Crystal & Case & Functional & Remark & Core-level C 1s binding energy (from the vacuum level of the adsorbate-free surface, calibrated to one measured line) [eV] \\
\hline
clean monoclinic HfO$_2$(001) surface & C atom (bonded to H and 2 C, and to Hf of the surface; one of 2 alike) of intact adsorbed Ru(EtCp)2, coverage 0.95 per nm² & PBEsol ΔSCF on r2SCAN+rVV10 geometries & its lab check passed, but had no case like this; the surface is metastable, as it has a lower form; partly dissociated, with a bond stretched by over 18%; a bond of the surface opens & 289.84 \\